Computed values

5-atom W cluster on the TiN(111) surface terminated with a monolayer of F substituting for the next N layer, most stable structure located, not reacted with the substrate / RPBE (remark: the same calculation in r2SCAN+rVV10 missed its lab check; a larger cell may hold a lower, longer shape; rests on an intact structure that is metastable against reacting with the surface; a cluster changed between flat and heaped in this method; an idealized termination) / binding energy per atom against isolated adatoms (positive if bound) 4.08 eV / energy to detach one atom as an isolated adatom 6.06 eV / energy per atom relative to the bulk metal 3.54 eV / binding energy per atom against free atoms (positive if bound) 4.12 eV / energy to split into adsorbed clusters of 3 and 2 atoms 6.69 eV
gas-phase reaction Al(N(CH3)2)2(EtCp) → Al(cyclo[C(CHCH3)CHCHCHCH])(N(CH3)2) + HN(CH3)2 / transition-state theory on CCSD(T)//PBE0-D3(BJ) with Lindemann falloff (remark: the same calculation in ωB97M-V missed its lab check on main-group rates; the saddle lies below the separated products) / log10 of an upper bound on the rate constant in s⁻¹ (300 °C, in 100 Pa of N2) -1.5
gaseous GeCl3(NSi2H6), name: trichloro(disilylamino)germane / binary-encounter-Bethe (BEB) theory on Hartree-Fock orbitals with an ωB97M-V threshold (remark: not checked against measurements) / electron-impact ionization rate coefficient (Maxwellian electrons, kT = 2 eV) 2.8e-16 m³/s / electron-impact ionization rate coefficient (Maxwellian electrons, kT = 3 eV) 3e-15 m³/s / electron-impact ionization rate coefficient (Maxwellian electrons, kT = 5 eV) 2.4e-14 m³/s / electron-impact ionization rate coefficient (Maxwellian electrons, kT = 10 eV) 1.4e-13 m³/s
surface reaction CF<sub>3</sub>_ads → CF<sub>2</sub>_ads + F_ads on single-crystal Cu(111) / rev-vdW-DF2 (remark: this method missed its lab check) / activation barrier from the adsorbed reactant 0.49 eV
gas-phase abstraction Ir(EtCp)(chd) + H → Ir(cyclo[C(CH2CH2)CHCHCHCH])(chd) + H2, chd: 1,3-cyclohexadiene / ωB97X-D3(BJ) / activation entropy at 298 K and 1 bar (from separated reactants, doublet path) -95.6 J/(mol K) / zero-point contribution to the activation enthalpy (from separated reactants, doublet path) -6.7 kJ/mol
reaction TiCpCl3(g) + 12 Al(CH3)2Cl(g) + 5 H2(g) → Al3Ti(s) + 6 Al(CH3)Cl2(g) + 3 AlCl(g) + 23 CH3(g) / rev-vdW-DF2 (remark: this method missed its lab check, putting depositions too far uphill) / electronic reaction energy 44.05 eV / reaction free energy with each gas at 1 bar (200 °C) 33.09 eV / reaction free energy with each gas at 1 bar (300 °C) 31.11 eV / reaction free energy with each gas at 1 bar (400 °C) 29.14 eV
Ce-substituted Pbca HfO<sub>2</sub> (antipolar orthorhombic), Ce/(all cations) = 37.5%, fully relaxed, single Hf<sub>20</sub>Ce<sub>12</sub>O<sub>64</sub> SQS / r²SCAN+rVV10 (remark: not checked against measurements; the polar phase is strongly distorted) / energy relative to the polar Pca21 phase 1.0 meV per formula unit
SnCl<sub>4</sub> adsorbed at the bare (101) facet of anatase-phase TiO<sub>2</sub>, molecularly adsorbed at 0.86 per nm² / RPBE-D3//r²SCAN+rVV10 (remark: not checked against measurements) / adsorption energy (negative if bound) -1.03 eV
reaction Al(CH3CH(CH2)CH3)3* → Al(CH3CH(CH2)CH3)2* + CH3CH(CH2)CH3* on Al-terminated γ-TiAl(110) / RPBE//rev-vdW-DF2 (remark: the reactant is unbound in this method, so this means little) / activation barrier from the adsorbed reactant 0.07 eV
monoclinic InGaZnO<sub>4</sub> (P2/m, no. 10), (F<sub>O</sub> + N<sub>O</sub>) complex, Ga and Zn ordered in rows, charge +1, spin 1/2, on the O site with 2 Ga and 2 Zn at a mean 2.03 Å and the O site with 3 In and 1 Zn at a mean 2.12 Å, about Cs symmetry, nucleus: N with 2 Ga at 1.92 Å and 1 Zn at 1.95 Å, part of the defect and with the most spin / PBEsol on HSE06 geometries / isotropic ¹⁴N hyperfine coupling a 24.7 MHz / axial ¹⁴N hyperfine coupling b (A∥ = a + 2b) 35.1 MHz / quadrupole coupling eQVzz/h of ¹⁴N 3.76 MHz / net spin on the atom (in its Voronoi cell) 0.757 electrons
gas-phase reaction Se(OiPr)2 → Se(OiPr) + OiPr / a collision-limit estimate on ωB97M-V//PBE0-D3(BJ) (remark: not checked against measurements) / log10 of an upper bound on the high-pressure rate constant in s⁻¹ (200 °C) -6.4 / log10 of an upper bound on the high-pressure rate constant in s⁻¹ (300 °C) -1.7 / log10 of an upper bound on the high-pressure rate constant in s⁻¹ (400 °C) 1.6
Hf<sub>2</sub>Si<sub>2</sub>O<sub>5</sub>N<sub>2</sub> in the amorphous state, reaction Hf-N + H2O → Hf-OH + H-N of one molecule with one Hf-N bond, at one 2.08 Å bond picked for a low transition state and for a low product, with the attacked Hf bonded to 3 N and 2 O, and the leaving N to 1 Si and 2 Hf at angles of 97° and 117° to the bond, at the transition state / r²SCAN+rVV10 (remark: a learned potential made the glass; other bonds change too; the attacked bond doesn't fully break) / imaginary wavenumber with the rest of the glass held still 1034 cm-1 / distance from the attacked Hf to the leaving N 2.15 Å / distance from the attacked Hf to the molecule's O 2.93 Å / distance from the molecule's O to the transferred H 1.23 Å / distance from the leaving N to the transferred H 1.38 Å
monoclinic ZrO<sub>2</sub> (P2<sub>1</sub>/c, no. 14), La<sub>Zr</sub> center, charge 0, spin 1/2, about C1 symmetry, nucleus: Zr with 7 O at 2.06 to 2.26 Å, 6.83 Å from the atom with the most spin / DD-PBE0 on HSE06 geometries (remark: a lower, rearranged state exists; the isotropic part lacks core polarization) / axial ⁹¹Zr hyperfine coupling b (A∥ = a + 2b) -0.32 MHz
diamond cubic Si (Fd-3m, no. 227), (Al<sub>Si</sub> + C<sub>i</sub>) complex, lowest-energy structure taken separately for each charge / HSE / transition level above valence band (0/-1) 0.78 eV / pressure coefficient of the transition level's height above the valence band (0/-1) 3 meV/GPa / pressure coefficient of the transition level's depth below the conduction band (0/-1) -20 meV/GPa
bare diamond(100), with symmetric dimers (2×1), surface C atom (bonded to 4 C; 1.5 Å below the surface's top heavy atom; one of 8 alike) / r²SCAN+rVV10 / shortest bond length C-C 1.56 Å / longest bond length C-C 1.57 Å
amorphous multicomponent oxide with In, Ga and Zn cations in a mole ratio of 1:1:2, O atom (bonded to 2 In and 2 Zn; 3.53 Å from the defect) at an O vacancy holding two H (charge +2; as one H on metal and a hydroxyl; the missing O was bonded to 1 In and 3 Zn; nearest metals Zn at 2.0 Å, Zn at 2.0 Å, In at 2.1 Å, Zn at 2.4 Å and Zn at 3.6 Å) / HSE06 on r²SCAN geometries (remark: such values missed their lab check; a learned potential made the glass) / quadrupole coupling C_Q of ¹⁷O -2.78 MHz
Si<sub>0.5</sub>Ge<sub>0.5</sub>(100)-(2×1) surface with one H on each dimer atom, after I has replaced 4.9 H per nm², surface unit cell of 1.23 nm² / r²SCAN+rVV10 (remark: one random arrangement of the alloy) / number of broken back bonds in the cell 0.0
selenium–barium neutral-atom pair in isolation, lowest-energy electronic solution found, head-on encounter, energy as E<sub>CM</sub> / scalar-relativistic PBE0 (remark: not checked against measurements) / distance of closest approach (at 1000 eV) 0.683 Å / distance of closest approach (at 3000 eV) 0.4803 Å
CHCCCH adspecies on the Si-terminated (011) surface of IrSi (cell axes b < a < c) / rev-vdW-DF2 (remark: this method missed its lab check) / adsorption energy (negative if bound) -3.05 eV / formation energy (against CH4(g) and H2(g)) 5.80 eV
(0001) surface of ruthenium carrying 1.0 Cl per nm² on the terrace, etch step *Ru + *Cl → RuCl(g) (the Ru is an adatom, and takes Cl from the terrace), surface unit cell of 1.01 nm² / transition-state theory on rev-vdW-DF2//r²SCAN+rVV10 (remark: not checked against measurements; a structure isn't fully relaxed; the products lie above the transition state) / log10 of the rate constant of crossing the barrier in s⁻¹ (25 °C) 5.1 / log10 of the rate constant of crossing the barrier in s⁻¹ (250 °C) 8.6 / log10 of the rate constant of crossing the barrier in s⁻¹ (600 °C) 10.4
hexagonal BN, (v<sub>B</sub> + H<sub>i</sub>) complex, at the measured lattice, charge 0, spin 1, about C2v symmetry, nucleus: B with 3 N at 1.40 to 1.45 Å, 1.4 Å from the atom with the most spin, mean of 2 alike, the higher in isotropic coupling's size of 2 such / HSE (remark: in a test radical the isotropic part was over 25% off the all-electron value) / isotropic ¹¹B hyperfine coupling a -7.18 MHz / axial ¹¹B hyperfine coupling b (A∥ = a + 2b) 3.45 MHz
rhombohedral Sn<sub>4</sub>As<sub>3</sub> (R-3m, no. 166), structure optimized with r2SCAN / LAK (remark: without dispersion, so weakly bound layers or chains may lie too far apart) / mean Fermi velocity 9.49 ×10⁵ m/s
Cu_i in amorphous Al<sub>3</sub>O<sub>3</sub>N, most stable site in each amorphous cell, cell-averaged / PBEsol on r²SCAN geometries (remark: not checked against measurements; a learned potential made the glass; a charge between them is left out, as it didn't stay on the guest) / transition level above valence band (+1/-1) 2.69 eV
6.25 cat.% Sr-doped tetragonal (P42/nmc) HfO<sub>2</sub> with charge-compensating vacancies on 3.12% of the oxygen sites and the dopants filling consecutive cation planes perpendicular to the c axis of the polar phase, unstrained Hf<sub>30</sub>Sr<sub>2</sub>O<sub>62</sub> supercell / r²SCAN (remark: not checked against measurements; the tetragonal cell is distorted, and is tetragonal only on average) / shortest edge of the pseudocubic cell 5.111 Å / middle edge of the pseudocubic cell 5.121 Å / longest edge of the pseudocubic cell 5.168 Å